Computed values

HSE06 + Boltzmann transport with a constant mean free path predicts that PdBi (Cmc21) (r2SCAN structure, axes b < a < c) (remark: the same calculation in r2SCAN missed its lab check) has an ordinary weak-field Hall coefficient at 295 K (negative if electron-like) (field along a) of 0.258 ×10⁻¹⁰ m³/C, an ordinary weak-field Hall coefficient at 295 K (negative if electron-like) (field along b) of 2.06 ×10⁻¹⁰ m³/C, an ordinary weak-field Hall coefficient at 295 K (negative if electron-like) (field along c) of 1.10 ×10⁻¹⁰ m³/C and an ordinary weak-field Hall coefficient at 295 K (negative if electron-like) (averaged over directions) of 1.14 ×10⁻¹⁰ m³/C. HSE06 (relaxed in HSE06) predicts that a-In-Ga-O (In:Ga = 1:1) containing an F_i defect (at a site where it rests at charge -1 as a fluoride ion, with F bonded to In at 2.17 Å, Ga at 2.24 Å, In at 2.62 Å, Fermi level at the conduction band minimum, against ½F2) (remark: a learned potential made the glass; not checked against measurements; one site in one model; includes a lasting rearrangement of the glass) has a formation energy (charge -1) of -2.94 eV.